DFT results

SrCu2CdSn (Cm), no spin by DFT (r2SCAN) => bulk modulus B 56 GPa
cubic Bi12 Ge1 O20 (No. 197) by hybrid DFT (HSE06) => calculated minimum direct band gap 3.97 eV